## TaVMo (space group Imma, no. 74)
r2SCAN, with the LDA for the positron results
positron bulk lifetime τ_b: 114 ps